Simulation summary

Ge4 Hf1 Sc1 (Amm2, no. 38), (010) surface plane, 5.7 Å thick by DFT (r2SCAN) (remark: doubtful: the cells may differ in a second way, such as a distortion that only some of them made, so their differences needn't come from the stated change) → electron work function 4.46 eV
Ge1 Pt9 Ti2 (P4/mmm, no. 123), V_Pt⁰ center (site 3 of 4), pure-element reservoirs, 24-atom supercell by DFT (r2SCAN) → E_form 1.86 eV
Mo1 S6 Se2 W3 (P6̄m2, no. 187), Se_S⁰ center (site 3 of 3), pure-element reservoirs, 36-atom supercell by DFT (r2SCAN) (remark: doubtful: it includes the strain energy of another functional's geometry) → E_form 0.41 eV
Ba1 O9 Pb1 Sr2 Zr2 (P3m1, no. 156) by DFT (r2SCAN) (remark: doubtful) → harmonic mean of the directional hole effective masses 1.283 m_e
Be2 Cd1 S1 Se4 Zn2 (Imm2, no. 44) by DFT (PBEsol) → conduction-band effective mass 0.16 m_e
Sc2InS (R3m) by r2SCAN+SOC → electronic DOS in a window of about ±0.2 eV centered on the Fermi energy 0.508 states/eV per atom, average Fermi velocity 3.716 10⁵ m/s
C4 Nb1 Ta2 Ti1 (P4mm, no. 99), (110) surface plane, 8.8 Å thick by DFT (r2SCAN) (remark: doubtful) → electron work function 3.52 eV
full-Heusler LiRhGa₂, V_Rh⁰ center, pure-element reservoirs, 64-atom supercell by DFT (LDA) (remark: doubtful: it includes the strain energy of another functional's geometry) → E_form 1.95 eV
Cu8 Ni1 (I4/mmm, no. 139), (001) surface plane, 7.1 Å thick by hybrid DFT (HSE06) → electron work function 4.39 eV
Mo1 S8 Ta1 V2 (Pmm2, no. 25), I_S center (site 4 of 4), 1-in-16 replacement by vdW-DF-cx → electronic DOS in a window of about ±0.4 eV centered on the Fermi energy 0.562 states/eV per atom, total magnetic moment per cell 0.004 Bohr magnetons, largest on-site spin moment 0.002 Bohr magnetons
Bi2 S1 Se2 (Pnma, no. 62), (010) surface plane, 8.1 Å thick by hybrid DFT (HSE06) → calculated E_g 2.25 eV
Cu4 Ga1 Pd7 (P3̄m1, no. 164), (101̄0) surface plane, 11.0 Å thick by DFT (r2SCAN) → mean nearest-neighbour (NN) spacing 2.497 angstrom, slab thickness d between the centres of the outermost atoms 9.626 angstrom, minimum interatomic distance 2.441 angstrom
As2 Co1 La1 Ni1 (I4̄m2, no. 119), (100) surface plane, 6.1 Å thick by HISS (remark: doubtful: it includes the strain energy of another functional's geometry) → E_surf 1.19 J/m²
Ba1 Ga4 Pd3 (P4/mmm, no. 123), Al_Ga center, 1-in-16 replacement by DFT (r2SCAN) → electronic DOS in a window of about ±0.4 eV centered on the Fermi energy 0.417 states/eV per atom
Sc4Cu4PO7 (P-6m2), middle pair by DFT (PBEsol) (remark: doubtful: the moment doesn't fit the electron count, so bands are partly filled on this k-mesh) → total magnetic moment per cell 0.667 Bohr magnetons, largest on-site spin moment 0.090 Bohr magnetons
FeAlGe (P4/nmm) by hybrid DFT (HSE06) → electronic DOS in a window of about ±0.2 eV centered on the Fermi energy 0.319 states/eV per atom
CsNa2As (Pmmn), neutral Cs vacancy, 32-atom cell, from the pure elements by DFT (PBEsol) → E_form 1.63 eV
MgSc2Au4In (R-3m), neutral In-on-Au antisite (next to 6 Au, 1 In, 3 Mg and 4 Sc), 32-atom cell by DFT (r2SCAN) → electronic DOS in a window of about ±0.4 eV centered on the Fermi energy 0.433 states/eV per atom
Pd1 S8 V4 (I4̄m2, no. 119), Oᵢ⁰ center, pure-element reservoirs, 26-atom supercell by DFT (LDA) (remark: doubtful: it includes the strain energy of another functional's geometry) → E_form -1.61 eV
Cl4 Cs1 H2 Rb1 (I422, no. 97), (100) surface plane, 7.2 Å thick by HISS+SOC → ionization potential 8.36 eV
Br2 Cs1 I1 (R3̄m, no. 166), (101̄0) surface plane, 11.1 Å thick by hybrid DFT (HSE06) → calculated E_g 2.99 eV
BaCaC2O6 (P21/m), (010) surface, 5.2 Å film by DFT (PBEsol) → calculated minimum direct band gap 4.149 eV
Ba2 H1 I1 O1 (C2/m, no. 12), (100) surface plane, 18.2 Å thick by DFT (r2SCAN) → E_surf 0.35 J/m²
L12 VPd₃, Pt_Pd center, 1-in-24 replacement by DFT (r2SCAN) (remark: doubtful: the cells may be in different spin or electronic states, so their differences needn't come from the stated change) → electronic DOS in a window of about ±0.4 eV centered on the Fermi energy 0.945 states/eV per atom, spin polarization near E_F 53.47 %, largest on-site spin moment 1.702 Bohr magnetons